Calculations on the reaction HfCp(NMe2)3 → C11H22HfN3* + H* (by C-H scission; HfCp(NMe2)3 = (cyclopentadienyl)tris(dimethylamido)hafnium) at a full inhibitor layer of butyl(dimethylamino)dimethylsilane (bound by SiMe2(nBu)(NMe2) → SiC8H20N* + ½ H2; 1.9 per nm²), less one molecule per cell, on clean Ru(0001) surface (1.57 nm² cell) with optB88-vdW//r2SCAN+rVV10 (remark: not checked against measurements; an unconfirmed saddle; the inhibitors move aside, over an unknown barrier) yield a transition-state energy relative to the separated reactants of -1.28 eV, an activation barrier relative to the adsorbed state of 0.46 eV and an inhibitor-induced shift in transition-state energy (inhibited minus uninhibited surface, each at its best site) of 0.89 eV.

With transition-state theory on ωB97M-V//r2SCAN+rVV10, we obtain for the reaction O-H* + HfCl4 → O-HfCl3* + HCl at a full inhibitor layer of (dimethylamino)trimethylsilane (bound by SiMe3(NMe2) + H* → SiC3H9* + C2H7N; 3.1 per nm²) on hydroxylated monoclinic HfO$_2$($\bar{1}$11) slab with a terminal OH density of 2.3 nm⁻² and a bridging OH density of 2.3 nm⁻² (1.31 nm² cell, gas at 10 Pa) (remark: not checked against measurements; a higher saddle may lie on the way; an unconfirmed saddle; other bonds change too; with estimated vibrations) a log10 of the net rate per site in s⁻¹ at 150 °C, for this reaction in the absence of competing ones of -30.8, a log10 of the net rate per site in s⁻¹ at 250 °C, for this reaction in the absence of competing ones of -25.2 and a log10 of the net rate per site in s⁻¹ at 350 °C, for this reaction in the absence of competing ones of -21.4.

With transition-state theory on optB88-vdW//r2SCAN+rVV10, we obtain for the reaction Mo(cht)(CO)3 → Mo(cht)(CO)2* + CO* (and then CO leaves to the gas; Mo(cht)(CO)3 = tricarbonyl(cycloheptatriene)molybdenum) at a full inhibitor layer of bis(dimethylamino)dimethylsilane (bound by SiMe2(NMe2)2 → SiC4H12N* + C2H6N*; 1.1 per nm²), less one molecule per cell, on bare TiN(100) (1.78 nm² cell, gas at 10 Pa) (remark: not checked against measurements; a spectator ligand has slipped on or left its metal; with estimated vibrations) an Arrhenius activation energy of the surface reaction starting from the adsorbed state at 250 °C of 0.51 eV, a log k (base 10, k in s⁻¹) for the surface reaction from the adsorbed state at 250 °C of 8.2, a decadic logarithm of the reverse reaction rate constant, k in s⁻¹, at 250 °C of 6.1 and a decadic logarithm of the reaction probability per incident molecule at 250 °C of 0.0.

With r2SCAN+rVV10, we obtain for the reaction Co(C5H5)* + H2 → CoH* + CpH on methylated amorphous SiO2 (a model of SiOCH), with 2.8 Si-CH3 and 1.4 OH per nm², carrying the product of O-H* + CoCp2 → O-Co(C5H5)* + CpH (1.45 nm² cell) (remark: not checked against measurements; a spin crossing wasn't calculated; one patch of a glass that a learned potential made; the precursor's own reaction is doubtful; the slab may have a lower form) an activation barrier relative to the adsorbed state of 0.72 eV and a transition-state energy relative to the separated reactants of 0.39 eV.

With r2SCAN+rVV10, we obtain for the reaction [C4H11O3Si]H* + MoCl5 → [C4H11O3Si]MoCl4* + HCl at a full inhibitor layer of butyltrihydroxysilane (bound by Si(nBu)(OH)3 → SiC4H11O3* + ½ H2; 5.2 per nm²) on clean Mo(110) surface (1.54 nm² cell) (remark: not checked against measurements; a product has no bond to the surface, and might desorb; the reference layer relaxed to a lower form) an energy of the separated products relative to the separated reactants of -0.54 eV.

Calculations on tricarbonyl(trimethylenemethane)ruthenium adsorbed on clean, unfunctionalized surface of amorphous Al$_2$O$_3$ (1.11 nm² cell, gas at 10 Pa) with transition-state theory on rev-vdW-DF2//r2SCAN+rVV10 (remark: this method missed its lab check on desorption; one patch of a glass that a learned potential made; the adsorbed molecule has a nearly broken bond) yield a log10(equilibrium coverage) of the molecularly adsorbed species at 250 °C, as a fraction of sites and with reactions neglected of -3.6.

Calculations on the reaction Hf(NMe2)4 → C8H23HfN4* + H* (by C-H scission; Hf(NMe2)4 = tetrakis(dimethylamido)hafnium) at a full inhibitor layer of butanoic acid (bound by nPrCOOH → C4H7O2* + ½ H2; 6.1 per nm²), less one molecule per cell, on clean Cu(111) surface (1.48 nm² cell) with optB88-vdW//r2SCAN+rVV10 (remark: not checked against measurements; a product has no bond to the surface, and might desorb; the inhibitors move aside, over an unknown barrier) yield a reaction energy before product desorption, relative to the separated reactants of 0.56 eV.

Calculations on the reaction [C2H5O]* + Ru(tmm)(CO)3 → [C2H5O]Ru(tmm)(CO)2* + CO (Ru(tmm)(CO)3 = tricarbonyl(trimethylenemethane)ruthenium) at a full inhibitor layer of ethanol (bound by EtOH + OH* → C2H5O* + H2O; 3.4 per nm²) on amorphous MoO$_3$, OH coverage 4.1 nm⁻² (native MoOx model) (1.46 nm² cell, gas at 10 Pa) with transition-state theory on HSE06-D3(BJ)//r2SCAN+rVV10 (remark: not checked against measurements; a higher saddle may lie on the way; a structure isn't fully relaxed; no saddle was found; one patch of a glass that a learned potential made; the products lie above the transition state; with estimated vibrations) yield a log10 of the net rate per site in s⁻¹ at 150 °C, for this reaction in the absence of competing ones of -13.7, a log10 of the net rate per site in s⁻¹ at 250 °C, for this reaction in the absence of competing ones of -10.8 and a log10 of the net rate per site in s⁻¹ at 350 °C, for this reaction in the absence of competing ones of -8.7.

Calculations on the reaction Ru(tmm)(CO)3 → Ru(tmm)(CO)2* + CO (Ru(tmm)(CO)3 = tricarbonyl(trimethylenemethane)ruthenium) on β-Si$_3$N$_4$(0001) (surface coverage per nm²: 6.0 Cl, 6.0 NH) (1.50 nm² cell, gas at 10 Pa) with transition-state theory on ωB97M-V//r2SCAN+rVV10 (remark: r2SCAN+rVV10 missed its lab check on sticking probabilities) yield a log10 of the net rate per site in s⁻¹ at 150 °C, for this reaction in the absence of competing ones of -14.7, a log10 of the net rate per site in s⁻¹ at 250 °C, for this reaction in the absence of competing ones of -11.8, a log10 of the net rate per site in s⁻¹ at 350 °C, for this reaction in the absence of competing ones of -9.7 and a log10 of the net rate per site in s⁻¹ at 450 °C, for this reaction in the absence of competing ones of -8.2.

With transition-state theory on optB88-vdW//r2SCAN+rVV10, we obtain for dimethylbis(methylcyclopentadienyl)hafnium adsorbed on a full inhibitor layer of acetylacetone (enol) (bound by Hacac → C5H7O2* + ½ H2; 2.7 per nm²), less one molecule per cell, on clean W(110) surface (1.48 nm² cell) (remark: not checked against measurements; with estimated vibrations) a molecular desorption activation energy from the local Arrhenius slope at 250 °C of 1.52 eV, a log10[k$_{des}$,mol (s⁻¹)] at 150 °C of 2.0, a log10[k$_{des}$,mol (s⁻¹)] at 250 °C of 5.5 and a log10[k$_{des}$,mol (s⁻¹)] at 350 °C of 7.8.

With transition-state theory on rev-vdW-DF2//r2SCAN+rVV10, we obtain for the reaction MoCl5 → MoCl4* + Cl* at a full inhibitor layer of 3-hexyne (bound by hexyne → C6H9* + ½ H2; 3.2 per nm²) on bare cubic TaN(100), distorted (1.54 nm² cell, gas at 10 Pa) (remark: not checked against measurements; each molecule is taken to wait as the bound ion; from a constrained structure, not a true saddle; its electronic state is in doubt; the adsorbed precursor is ionized, so this holds only at about one per cell; the ideal slab's distortion is peculiar to this cell; the inhibitors move aside, over an unknown barrier; the product can fall back, so it assumes a further step that takes 1 s; the top may be a constrained point on the way into the layer; with estimated vibrations) a log10 of the net rate per site in s⁻¹ at 250 °C, for this reaction in the absence of competing ones of -21.3, a log10 of the net rate per site in s⁻¹ at 400 °C, for this reaction in the absence of competing ones of -20.0 and a log10 of the net rate per site in s⁻¹ at 550 °C, for this reaction in the absence of competing ones of -19.2.

With rev-vdW-DF2//r2SCAN+rVV10, we obtain for the reaction MoF5* + H2 → MoHF4* + HF on Cu$_2$O(100) with a bridging-OH density of 5.6 nm⁻² (copper native-oxide model), holding the O-MoF$_5$* left when MoF$_6$ reacts with O-H* and releases HF (1.43 nm² cell) (remark: not checked against measurements; a lower path may exist; a spin crossing wasn't calculated; the precursor's own reaction is doubtful; the saddle covers only part of the step) an activation barrier relative to the adsorbed state of 1.28 eV and a transition-state energy relative to the separated reactants of 1.23 eV.